r2SCAN+rVV10 gives tetragonal CaYIr2 (P4/mmm) a formation enthalpy of -0.50 eV atom⁻¹.